{"compound": "Au₃WSbTe₃", "space_group": "R3m, no. 160", "method": "r2SCAN+rVV10", "energy of formation [eV per atom]": 0.08}
{"compound": "Cs₄Ag₂₁Cd₁₂", "space_group": "P3̄, no. 147", "method": "r2SCAN+rVV10", "theoretical band gap [eV]": 0.00}